compound, case, functional, remark, result
bare Cu(111), "reaction [C6H6N]* + Ru(EtCp)(dmpd) → dmpd* + [C6H6N]Ru(EtCp) (Ru(EtCp)(dmpd) = (2,4-dimethylpentadienyl)(ethylcyclopentadienyl)ruthenium) at a full inhibitor layer of aniline (bound by aniline → C6H6N* + ½ H2; 5.4 per nm²), 1.48 nm² cell, gas at 10 Pa", transition-state theory on r2SCAN+rVV10, "not checked against measurements; a surface atom is drawn up, over an unknown barrier; from a constrained structure, not a true saddle; with estimated vibrations", "lg(A/s⁻¹) for the forward reaction of the adsorbed reactant, T = 250 °C 13.6; log10 of the rate constant from the adsorbed state in s⁻¹ at 250 °C -25.6"
"Ru(0001), with a quarter layer of O in hcp hollows (2×2)", "reaction [C6H5N]* + Hf(NMe2)4 → NMe2* + [C6H5N]Hf(NMe2)3 (Hf(NMe2)4 = tetrakis(dimethylamido)hafnium) at a full inhibitor layer of aniline (bound by aniline → C6H6N* + ½ H2; 4.0 per nm²), less one molecule per cell,, 1.76 nm² cell, gas at 10 Pa", transition-state theory on r2SCAN+rVV10, not checked against measurements; the top may be a constrained point on the way into the layer; with estimated vibrations, "lg(A/s⁻¹) for the forward reaction of the adsorbed reactant, T = 250 °C 9.7; log10 of the rate constant from the adsorbed state in s⁻¹ at 250 °C -11.9"
a-HfO2 with an OH site density of 6.7 sites/nm², "reaction O-H* + HfCl4 → O-HfCl3* + HCl at a full inhibitor layer of 1,2-ethanedithiol (bound by ethanedithiol + OH* → C2H5S2* + H2O; 3.3 per nm²), surface cell area 1.19 nm², p = 10 Pa", transition-state theory on r2SCAN+rVV10, not checked against measurements; an unconfirmed saddle; one patch of a glass that a learned potential made; with estimated vibrations, "lg(A/s⁻¹) for the forward reaction of the adsorbed reactant, T = 250 °C 13.1; log10 of the rate constant from the adsorbed state in s⁻¹ at 250 °C 1.5"
"TiN(111), with a full layer of O in the places of the next N, and H on one O in three, carrying the product of O-H* + Ru(dmbd)(CO)3 → O-Ru(CO)3(dmbd·H)*", "reaction Ru(CO)3(dmbd·H)* + H2 → RuH(CO)3(dmbd·H)* + H* (with that H on an atom that held the fragment), surface cell area 0.93 nm², p = 10 Pa", transition-state theory on r2SCAN+rVV10, not checked against measurements; includes a rearrangement of the surface; with estimated vibrations, "lg(A/s⁻¹) for the forward reaction of the adsorbed reactant, T = 250 °C 13.9; log10 of the rate constant from the adsorbed state in s⁻¹ at 250 °C 12.5"
bare W(110), "reaction WF6 → WF5* + F* at a full inhibitor layer of bis(dimethylamino)dimethylsilane (bound by SiMe2(NMe2)2 → SiC4H12N* + C2H6N*; 1.3 per nm²), 1.48 nm² cell, gas at 10 Pa", transition-state theory on r2SCAN+rVV10, "not checked against measurements; from a constrained structure, not a true saddle; the inhibitors move aside, over an unknown barrier; the top may be a constrained point on the way into the layer; with estimated vibrations", "lg(A/s⁻¹) for the forward reaction of the adsorbed reactant, T = 400 °C 14.4; log10 of the rate constant from the adsorbed state in s⁻¹ at 400 °C 2.1"
a-Al2O3 with an OH site density of 7.2 sites/nm², "reaction Ru(cymene)(chd) → Ru(cymene)* + chd (Ru(cymene)(chd) = (1,3-cyclohexadiene)(p-cymene)ruthenium), surface cell area 1.11 nm², p = 10 Pa", transition-state theory on r2SCAN+rVV10, this method missed its lab check on sticking probabilities; a lower path may exist; crowded by its periodic images; includes a surface proton's move; one patch of a glass that a learned potential made; the products lie above the transition state; the saddle may be that of another motion; the slab has a lower form, "lg(A/s⁻¹) for the forward reaction of the adsorbed reactant, T = 250 °C 12.1; log10 of the rate constant from the adsorbed state in s⁻¹ at 250 °C -1.5"
a-SiO2 with an OH site density of 4.1 sites/nm², "reaction O-H* + Ru(EtCp)2 → O-Ru(EtCp)* + EtCpH (Ru(EtCp)2 = bis(ethylcyclopentadienyl)ruthenium) at a full inhibitor layer of phenylphosphonic acid (bound by PhPO3H2 + OH* → PC6H6O3* + H2O; 3.4 per nm²), surface cell area 1.45 nm², p = 10 Pa", transition-state theory on r2SCAN+rVV10, "not checked against measurements; a structure isn't fully relaxed; from a constrained structure, not a true saddle; one patch of a glass that a learned potential made; the slab has a lower form; with estimated vibrations", "lg(A/s⁻¹) for the forward reaction of the adsorbed reactant, T = 250 °C 11.1; log10 of the rate constant from the adsorbed state in s⁻¹ at 250 °C -85.4"
clean molybdenum (110) surface, "reaction InCp → C5H4In* + H* (by C-H scission; InCp = (cyclopentadienyl)indium) at a full inhibitor layer of aniline (bound by aniline → C6H6N* + ½ H2; 2.6 per nm²), surface cell area 1.54 nm², p = 10 Pa", transition-state theory on r2SCAN+rVV10, "not checked against measurements; an unconfirmed saddle; the inhibitors move aside, over an unknown barrier; with estimated vibrations", "lg(A/s⁻¹) for the forward reaction of the adsorbed reactant, T = 250 °C 12.1; log10 of the rate constant from the adsorbed state in s⁻¹ at 250 °C -7.1"